Crystal, Symmetry, Case, Method, Remark, Result
BaGa3O5Sb, "C2, No. 5", -, r2SCAN, -, mean atomic volume 16 Å^3/atom
Br5GdLuRuY2, "P4_2/nnm, No. 134", -, r2SCAN, the magnetic order is undecided, total magnetic moment per atom 0.0 μB/atom
IrO6Te, "R-3, No. 148", (11-23) facet, r2SCAN, -, surface formation energy 0.8 J m-2
CsFeO2, "P2_12_12_1, No. 19", -, HSE06, -, computed smallest valence-to-conduction band separation at the same k-point 4.82 eV; density 4.89 g/cm³; ΔE vs. competing phases -121 meV atom⁻¹
Fe2S5SbSc, "P1, No. 1", -, r2SCAN+rVV10, -, total magnetic moment per atom 0.0 μB/atom
CoCrF7, "I4/m, No. 87", -, r2SCAN+U+rVV10, -, computed band gap 1.6 eV
CrRu3Si2, "P-3m1, No. 164", -, r2SCAN, -, bulk elastic modulus 273 GPa
FeHf2ZrN5, P63/mmc, -, r2SCAN, -, computed band gap 0.0 eV